{"compound": "SiC", "space_group": "P63mc", "system": "interstitial Cu at the double Shockley stacking fault (6,2) on (0001), 4H polytype, Zhdanov numbers counted towards the Si face, charge +1, relative to its lowest site in the bulk on the polar fault's lower-energy side", "method": "HSE06 on r²SCAN geometries (VASP)", "remark": "not checked against measurements; uncertain by about 0.01 eV from the potential step across the fault", "relative defect energy ΔE at a site neighbouring 4 C, 2.2 Å from the fault mid-plane on the anion-face side [eV]": 0.052, "relative defect energy ΔE at a site neighbouring 4 C, 4.7 Å from the fault mid-plane on the anion-face side [eV]": 0.006}
{"compound": "GaAs", "space_group": "F-43m", "system": "substitutional Bi on the As sublattice at an anti-phase boundary on (110), after sliding sideways from the ideal structure, charge 0, relative to its site in the bulk", "method": "HSE06 on r²SCAN geometries (VASP)", "remark": "not checked against measurements; the reference site may not be converged", "segregation energy at a site with 1 arsenic and 3 gallium neighbours, 1.1 Å from the fault centre [eV]": -0.272, "site energy at 3.0 Å from the fault center with 4 Ga neighbors [eV]": 0.051}